{"formula": "Al₈NP₇", "sg": "P4̄m2", "xc": "PET-OMat-S (machine-learned potential)", "Hill shear modulus [GPa]": 48.52, "isotropic Young's modulus in the Voigt–Reuss–Hill (VRH) scheme [GPa]": 123.0, "elastic stiffness c11 [GPa]": 165.2, "elastic stiffness c12 [GPa]": 34.95, "elastic stiffness c13 [GPa]": 66.51, "elastic stiffness c33 [GPa]": 128.8}
{"formula": "SnCdBr₆", "sg": "R3̄", "xc": "SevenNet-l3i5 (machine-learned potential)", "Hill shear modulus [GPa]": 8.20, "isotropic Young's modulus in the Voigt–Reuss–Hill (VRH) scheme [GPa]": 21.27, "elastic stiffness c11 [GPa]": 23.35, "elastic stiffness c12 [GPa]": 8.94, "elastic stiffness c13 [GPa]": 15.91, "elastic stiffness c33 [GPa]": 41.81}
{"formula": "Mg₂SrO₃", "sg": "Immm", "xc": "PBEsol", "Hill shear modulus [GPa]": 72.68, "isotropic Young's modulus in the Voigt–Reuss–Hill (VRH) scheme [GPa]": 181.5, "Poisson's ratio (Hill)": 0.248, "polycrystalline longitudinal sound velocity [km/s]": 7.198, "polycrystalline transverse sound velocity [km/s]": 4.164}
{"formula": "HgZn2SSe2", "sg": "Imm2", "xc": "PET-OMat-S+D3(BJ) (machine-learned potential)", "Hill shear modulus [GPa]": 22.23, "isotropic Young's modulus in the Voigt–Reuss–Hill (VRH) scheme [GPa]": 59.37, "Poisson's ratio (Hill)": 0.335, "polycrystalline longitudinal sound velocity [km/s]": 3.836, "polycrystalline transverse sound velocity [km/s]": 1.909, "θ_D^el [K]": 222.2}
{"formula": "PdZrGe₂", "sg": "P4/nmm", "xc": "PBEsol", "Hill shear modulus [GPa]": 72.01, "isotropic Young's modulus in the Voigt–Reuss–Hill (VRH) scheme [GPa]": 182.7, "elastic stiffness c11 [GPa]": 206.6, "elastic stiffness c12 [GPa]": 112.0, "elastic stiffness c13 [GPa]": 91.10, "elastic stiffness c33 [GPa]": 188.1}
{"formula": "Ti₆CO₂", "sg": "P3̄1m", "xc": "MACE-MPA-0 (machine-learned potential)", "Hill shear modulus [GPa]": 87.94, "isotropic Young's modulus in the Voigt–Reuss–Hill (VRH) scheme [GPa]": 231.1, "elastic stiffness c11 [GPa]": 305.4, "elastic stiffness c12 [GPa]": 134.4, "elastic stiffness c13 [GPa]": 155.1, "elastic stiffness c33 [GPa]": 382.4}
{"formula": "SnSrF₆", "sg": "Fm3̄m", "xc": "PBEsol", "Hill shear modulus [GPa]": 18.79, "isotropic Young's modulus in the Voigt–Reuss–Hill (VRH) scheme [GPa]": 50.69, "elastic stiffness c11 [GPa]": 140.2, "elastic stiffness c12 [GPa]": 13.80, "elastic stiffness c44 [GPa]": 5.66}
{"formula": "SnMg₃Te₄", "sg": "P4/mmm", "xc": "vdW-DF", "Hill shear modulus [GPa]": 28.07, "isotropic Young's modulus in the Voigt–Reuss–Hill (VRH) scheme [GPa]": 68.65, "elastic stiffness c11 [GPa]": 74.04, "elastic stiffness c12 [GPa]": 28.49, "elastic stiffness c13 [GPa]": 19.68, "elastic stiffness c33 [GPa]": 88.05}
{"formula": "Ag₃Rb₂FrP₂", "sg": "R3̄m", "xc": "PET-MAD-S 1.6 (machine-learned potential)", "Hill shear modulus [GPa]": 9.53, "isotropic Young's modulus in the Voigt–Reuss–Hill (VRH) scheme [GPa]": 25.21, "elastic stiffness c11 [GPa]": 37.74, "elastic stiffness c12 [GPa]": 16.35, "elastic stiffness c13 [GPa]": 16.77, "elastic stiffness c33 [GPa]": 37.87}
{"formula": "Zr2Fe2Al", "sg": "Immm", "xc": "SevenNet-l3i5 (machine-learned potential)", "Hill shear modulus [GPa]": 30.10, "isotropic Young's modulus in the Voigt–Reuss–Hill (VRH) scheme [GPa]": 83.63, "Poisson's ratio (Hill)": 0.389, "polycrystalline longitudinal sound velocity [km/s]": 5.035, "polycrystalline transverse sound velocity [km/s]": 2.144, "θ_D^el [K]": 284.6}
{"formula": "In2Ga2AlAs5", "sg": "I-4m2", "xc": "PBEsol", "Hill shear modulus [GPa]": 34.35, "isotropic Young's modulus in the Voigt–Reuss–Hill (VRH) scheme [GPa]": 87.36, "elastic stiffness c11 [GPa]": 116.3, "elastic stiffness c12 [GPa]": 26.12, "elastic stiffness c13 [GPa]": 48.33}
{"formula": "Ga₂Mg₂O₅", "sg": "R3m", "xc": "MACE-MPA-0+D3(BJ) (machine-learned potential)", "Hill shear modulus [GPa]": 45.60, "isotropic Young's modulus in the Voigt–Reuss–Hill (VRH) scheme [GPa]": 124.7, "elastic stiffness c11 [GPa]": 222.2, "elastic stiffness c12 [GPa]": 162.7, "elastic stiffness c13 [GPa]": 98.72, "elastic stiffness c33 [GPa]": 251.9}
{"formula": "La2MgScNi4Ga4", "sg": "C2/m", "xc": "PET-OMat-S (machine-learned potential)", "Hill shear modulus [GPa]": 28.31, "isotropic Young's modulus in the Voigt–Reuss–Hill (VRH) scheme [GPa]": 76.13, "frequency of the highest optical mode at Γ in the computed cell [cm-1]": 266.9, "energy of mixing ΔE_mix (reference states: LaScNi₂Ga₂ and LaMgNi₂Ga₂, both in space group P3̄m1) [meV atom⁻¹]": 5.695, "Poisson's ratio (Hill)": 0.345, "polycrystalline longitudinal sound velocity [km/s]": 4.304}
{"formula": "Rh₄Sb₃AsSe₄", "sg": "R3", "xc": "SevenNet-l3i5+D3(BJ) (machine-learned potential)", "Hill shear modulus [GPa]": 38.13, "isotropic Young's modulus in the Voigt–Reuss–Hill (VRH) scheme [GPa]": 103.7, "frequency of the highest optical mode at Γ in the computed cell [cm-1]": 219.4, "energy of mixing ΔE_mix (reference states: RhSbSe and RhAsSe, both in space group P213) [meV atom⁻¹]": 10.34, "Poisson's ratio (Hill)": 0.360, "polycrystalline longitudinal sound velocity [km/s]": 4.543}
{"formula": "CuAgHf₄", "sg": "P4/mmm", "xc": "SevenNet-0 (machine-learned potential)", "Hill shear modulus [GPa]": 25.43, "isotropic Young's modulus in the Voigt–Reuss–Hill (VRH) scheme [GPa]": 71.30, "elastic stiffness c11 [GPa]": 153.1, "elastic stiffness c12 [GPa]": 98.05, "elastic stiffness c13 [GPa]": 110.5, "elastic stiffness c33 [GPa]": 148.1}
{"formula": "CuPd₂Ca₂", "sg": "Immm", "xc": "PET-OMAD-S (machine-learned potential)", "Hill shear modulus [GPa]": 30.54, "isotropic Young's modulus in the Voigt–Reuss–Hill (VRH) scheme [GPa]": 80.52, "Poisson's ratio (Hill)": 0.318, "polycrystalline longitudinal sound velocity [km/s]": 4.395, "polycrystalline transverse sound velocity [km/s]": 2.269, "θ_D^el [K]": 278.8}
{"formula": "ScY3Ga2N6", "sg": "P3m1", "xc": "PBEsol", "Hill shear modulus [GPa]": 33.98, "isotropic Young's modulus in the Voigt–Reuss–Hill (VRH) scheme [GPa]": 93.48, "elastic stiffness c11 [GPa]": 184.4, "elastic stiffness c12 [GPa]": 109.5, "elastic stiffness c13 [GPa]": 112.9}
{"formula": "Ir₄YMg", "sg": "F4̄3m", "xc": "PET-OMat-S (machine-learned potential)", "Hill shear modulus [GPa]": 70.12, "isotropic Young's modulus in the Voigt–Reuss–Hill (VRH) scheme [GPa]": 188.0, "elastic stiffness c11 [GPa]": 252.9, "elastic stiffness c12 [GPa]": 168.1, "elastic stiffness c44 [GPa]": 98.21, "Poisson's ratio (Hill)": 0.341}
{"formula": "antiperovskite InLa₃O", "xc": "SevenNet-l3i5 (machine-learned potential)", "Hill shear modulus [GPa]": 17.67, "isotropic Young's modulus in the Voigt–Reuss–Hill (VRH) scheme [GPa]": 48.53, "elastic stiffness c11 [GPa]": 89.07, "elastic stiffness c12 [GPa]": 50.97, "elastic stiffness c44 [GPa]": 16.81, "Poisson's ratio (Hill)": 0.373}
{"formula": "Zn₃BeS₃Te", "sg": "P3m1", "xc": "PET-MAD-S 1.6 (machine-learned potential)", "Hill shear modulus [GPa]": 32.22, "isotropic Young's modulus in the Voigt–Reuss–Hill (VRH) scheme [GPa]": 83.55, "elastic stiffness c11 [GPa]": 108.1, "elastic stiffness c12 [GPa]": 48.35, "elastic stiffness c13 [GPa]": 39.28, "elastic stiffness c33 [GPa]": 150.0}
{"formula": "CsCl-type CaPd", "sg": "Pm-3m", "xc": "PET-OMAD-S (machine-learned potential)", "Hill shear modulus [GPa]": 18.71, "isotropic Young's modulus in the Voigt–Reuss–Hill (VRH) scheme [GPa]": 50.82, "elastic stiffness c11 [GPa]": 72.58, "elastic stiffness c12 [GPa]": 53.20, "elastic stiffness c44 [GPa]": 29.01, "Poisson's ratio (Hill)": 0.358}
{"formula": "ordered Mg₀.₄Zn₀.₆Se", "sg": "R3m", "xc": "MACE-MPA-0 (machine-learned potential)", "Hill shear modulus [GPa]": 21.51, "isotropic Young's modulus in the Voigt–Reuss–Hill (VRH) scheme [GPa]": 56.68, "elastic stiffness c11 [GPa]": 83.39, "elastic stiffness c12 [GPa]": 40.71, "elastic stiffness c13 [GPa]": 30.46, "elastic stiffness c33 [GPa]": 96.75}
{"formula": "WV₃Si₂", "sg": "Fmm2", "xc": "PET-OMAD-S (machine-learned potential)", "Hill shear modulus [GPa]": 116.0, "isotropic Young's modulus in the Voigt–Reuss–Hill (VRH) scheme [GPa]": 292.9, "Poisson's ratio (Hill)": 0.263, "polycrystalline longitudinal sound velocity [km/s]": 6.629, "polycrystalline transverse sound velocity [km/s]": 3.759, "θ_D^el [K]": 525.9}
{"formula": "NiTi₃N", "sg": "Cmcm", "xc": "PET-OMat-S (machine-learned potential)", "Hill shear modulus [GPa]": 81.87, "isotropic Young's modulus in the Voigt–Reuss–Hill (VRH) scheme [GPa]": 211.4, "Poisson's ratio (Hill)": 0.291, "polycrystalline longitudinal sound velocity [km/s]": 7.051, "polycrystalline transverse sound velocity [km/s]": 3.829, "θ_D^el [K]": 542.8}
{"formula": "Ga₂AgSbSe₂", "sg": "I4̄m2", "xc": "PET-MAD-S 1.6 (machine-learned potential)", "Hill shear modulus [GPa]": 19.37, "isotropic Young's modulus in the Voigt–Reuss–Hill (VRH) scheme [GPa]": 51.50, "elastic stiffness c11 [GPa]": 82.78, "elastic stiffness c12 [GPa]": 24.76, "elastic stiffness c13 [GPa]": 41.88, "elastic stiffness c33 [GPa]": 70.02}
{"formula": "SrCaO2", "sg": "Pnma", "xc": "rigid-ion Morse (force field)", "Hill shear modulus [GPa]": 32.70, "isotropic Young's modulus in the Voigt–Reuss–Hill (VRH) scheme [GPa]": 86.52, "Poisson's ratio (Hill)": 0.323, "polycrystalline longitudinal sound velocity [km/s]": 5.479, "polycrystalline transverse sound velocity [km/s]": 2.803, "θ_D^el [K]": 371.6}
{"formula": "GeC₃", "sg": "Imm2", "xc": "r²SCAN", "Hill shear modulus [GPa]": 245.4, "isotropic Young's modulus in the Voigt–Reuss–Hill (VRH) scheme [GPa]": 560.8, "frequency of the highest optical mode at Γ in the computed cell [cm-1]": 1086, "ΔE_mix vs. P63/mmc Ge and P63/mmc C [meV atom⁻¹]": 648.0, "Poisson's ratio (Hill)": 0.143, "Vickers hardness predicted by an empirical model [GPa]": 37.05}
{"formula": "V₄WTa", "sg": "Cmmm", "xc": "PET-OMat-S (machine-learned potential)", "Hill shear modulus [GPa]": 23.02, "isotropic Young's modulus in the Voigt–Reuss–Hill (VRH) scheme [GPa]": 66.33, "Poisson's ratio (Hill)": 0.441, "polycrystalline longitudinal sound velocity [km/s]": 4.506, "polycrystalline transverse sound velocity [km/s]": 1.465, "θ_D^el [K]": 202.8}
{"formula": "CuAuV₄C₂", "sg": "P6̄m2", "xc": "PET-MAD-S 1.6 (machine-learned potential)", "Hill shear modulus [GPa]": 77.84, "isotropic Young's modulus in the Voigt–Reuss–Hill (VRH) scheme [GPa]": 202.8, "elastic stiffness c11 [GPa]": 290.7, "elastic stiffness c12 [GPa]": 102.9, "elastic stiffness c13 [GPa]": 120.2, "elastic stiffness c33 [GPa]": 271.4}
{"formula": "ordered In₁.₇₅Al₀.₂₅NP", "sg": "P3m1", "xc": "PBEsol", "Hill shear modulus [GPa]": 29.62, "isotropic Young's modulus in the Voigt–Reuss–Hill (VRH) scheme [GPa]": 79.95, "elastic stiffness c11 [GPa]": 119.0, "elastic stiffness c12 [GPa]": 71.04, "elastic stiffness c13 [GPa]": 64.73, "elastic stiffness c33 [GPa]": 164.9}
{"formula": "AlCd₂NO₂", "sg": "Cmc2₁", "xc": "PBEsol", "Hill shear modulus [GPa]": 39.10, "isotropic Young's modulus in the Voigt–Reuss–Hill (VRH) scheme [GPa]": 106.7, "Poisson's ratio (Hill)": 0.364, "polycrystalline longitudinal sound velocity [km/s]": 5.521, "polycrystalline transverse sound velocity [km/s]": 2.553}
{"formula": "InAlS3", "sg": "R32", "xc": "PET-OMAD-S (machine-learned potential)", "Hill shear modulus [GPa]": 35.88, "isotropic Young's modulus in the Voigt–Reuss–Hill (VRH) scheme [GPa]": 94.87, "elastic stiffness c11 [GPa]": 146.8, "elastic stiffness c12 [GPa]": 73.39, "elastic stiffness c13 [GPa]": 55.72, "elastic stiffness c33 [GPa]": 139.4}